* CH3NCH adsorbed on Al/Rh-terminated RhAl(110): rev-vdW-DF2 shortest adsorbate-to-substrate C–Rh bond distance 2.03 angstrom, shortest adsorbate-to-substrate N–Al bond distance 1.96 angstrom, shortest adsorbate-to-substrate N–Rh bond distance 2.31 angstrom, adsorbate C–H bond length 1.10 angstrom, longest intra-adsorbate C-N bond length 1.47 angstrom
* gaseous TeO2F2, name: difluorodioxotellurium: r²SCAN-D4//ωB97X-D3(BJ) (remark: this method's mean absolute error is over its lab check's limit) adiabatic electron affinity (AEA) 3.43 eV
* gas-phase dissociative ionization e⁻ + Mo(NMe2) → Mo + NMe2⁺ + 2 e⁻: PBE0-D3(BJ)//ωB97X-D3(BJ) (remark: not checked against measurements; a ground state's spin is unsure; the ion is taken intact, though it has a lower isomer) thermochemical threshold at 0 K 10.80 eV
* (0001) surface of fluorinated α-Al$_2$O$_3$, 15.3 F atoms/nm², reaction Al* + 3 F* + Hdmae(g) → Al vacancy + AlF2(dmae)(g) + HF(g) (dmae = 2-dimethylaminoethoxide) at a top Al atom (originally bonded to 3 O and 3 F), cell area 1.37 nm²: ωB97M-V//r²SCAN+rVV10 (remark: r2SCAN+rVV10 missed its lab check on which materials etch) net reaction energy per atom removed 3.77 eV
* OH-terminated amorphous SiO$_2$ (4.1 OH nm⁻²), C atom (in a molecule with no bond to the surface; bonded to 3 H and N; one of 6 alike) of intact adsorbed HfCp(NMe2)3, coverage 0.69 × 10¹⁴ cm⁻²: r²SCAN ΔSCF on r²SCAN+rVV10 geometries (remark: its lab check passed, but had no case like this; one small patch, and a learned potential made the glass; the surface is metastable, as it has a lower form; at best metastable, as a reacted form is lower) C 1s core-level binding energy (CLBE, from the surface's pre-adsorption vacuum level, aligned to one measured peak) 290.91 eV
* gas-phase reaction SnCl3(OtBu) → SnCl3(OH) + Me2C=CH2: r²SCAN-D4//PBE0-D3(BJ) (remark: not checked against measurements) reaction enthalpy at 298 K 69.1 kJ mol⁻¹
* InGaZnO$_4$ with an amorphous structure, O atom (bonded to 2 In, 1 Ga and 1 Zn; 2.82 Å from the defect) at an O vacancy holding two H (charge 0; as two H on metals; the missing O was bonded to 2 In and 1 Zn; nearest metals In at 2.0 Å, In at 2.4 Å, Zn at 3.2 Å, Ga at 3.3 Å and Ga at 3.6 Å): r²SCAN (remark: such values missed their lab check; a learned potential made the glass) electric quadrupole coupling constant C_Q of the O-17 nucleus 1.93 MHz, quadrupolar asymmetry 0.55
* the gas-phase reaction Al(CH2CHCH2)Cl2 → Al(CH2CHCH2)Cl + Cl: CCSD(T)//PBE0-D3(BJ) (remark: not checked against measurements) reaction enthalpy at 298 K 480.1 kJ mol⁻¹
* Mg and Ta co-doped wurtzite AlN (25% and 12.5% of cation sites, respectively), (0001) film, +1% biaxial strain, Al$_{30}$Mg$_{12}$Ta$_6$N$_{48}$ SQS cell, homogeneous polarization switching via the h-BN-like structure: r²SCAN+rVV10 (remark: not checked against measurements) polarization switching barrier 161.3 meV per formula unit, end-point energy difference of the switching path (final minus initial) at fixed dopant arrangement -0.6 meV per formula unit, spontaneous polarisation along c, taken as half the switched charge 116.5 μC/cm2
* CHCHCHCHC* → CCHCHCHC* + H* on the Ni/Si-terminated NiSi(010) surface (lattice parameters b < a < c): harmonic transition-state theory on optB88-vdW//rev-vdW-DF2 (remark: the same calculation in rev-vdW-DF2 missed its lab check on barriers; the surface itself rearranges) lg(k$_{fwd}$/s⁻¹) at 200 °C 0.6, lg(k$_{fwd}$/s⁻¹) at 300 °C 3.0, lg(k$_{fwd}$/s⁻¹) at 400 °C 4.6, log10 of the backward rate constant in site⁻¹ s⁻¹ at 300 °C and unit coverages 9.2
* CH$_3$C(C)C(CH$_3$)CHO* on Ru(10-15): rev-vdW-DF2 (remark: this method missed its lab check) E$_{form}$ (ref. CH$_4$(g), H$_2$O(g), H$_2$(g)) 3.85 eV
* antipolar orthorhombic (Pbca) ZrO$_2$ doped with 12.5 cat.% Al, charge-compensated by oxygen vacancies on 3.12% of the O sites, fully relaxed, single Zr$_{28}$Al$_4$O$_{62}$ SQS: r²SCAN+rVV10 (remark: not checked against measurements) smallest pseudocubic lattice constant 5.014 angstrom, intermediate pseudocubic lattice constant 5.064 angstrom, largest of the three pseudocubic cell lengths 5.178 angstrom
* the gas-phase dissociative electron attachment e⁻ + GeF2Cl → GeFCl⁻ + F: CCSD(T)//ωB97X-D3(BJ) (remark: not checked against measurements) thermochemical threshold at 0 K 1.95 eV
* adsorbate-free W(110) against non-crystalline Si$_3$N$_4$ with 4.3 NH$_2$ and 4.3 NH per square nanometre, initial uptake of HfCl4 after the inhibitor benzotriazole (100 Pa; a full layer wherever it stays), precursor supplied at 10 Pa: transition-state theory on r²SCAN+rVV10 (no better than guessing on published processes) (remark: this method missed its lab check on sticking probabilities; first steps on ideal surfaces, not a film's selectivity; one patch of a glass that a learned potential made; the limits are for a further step that takes 1 s or no time; the slab has a lower form; this approach missed its lab check on selectivity; uptake on Si3N4 is rough; uptake on W(110) may be too high) lower bound on log10 of the ratio of uptake rates, W(110) to Si$_3$N$_4$, at 350 °C 13.5, log10(uptake rate on W(110) / uptake rate on Si$_3$N$_4$) at 350 °C, upper limit 16.2
* gaseous CoHCl2, name: dichlorohydridocobalt: ωB97X-D3(BJ) ZPVE 0.219 eV
* ordered PbZr$_{0.5}$Ti$_{0.5}$O$_3$ (R3m), substitutional La on the Pb site, Wyckoff 3a site, 9-fold coordinated by O, mean neighbour distance 2.77 Å: r²SCAN with HSE06 band edges (remark: a further charge may be stable; this method missed its lab check) most positive stable charge 1 e, lowest stable net charge 0.00 e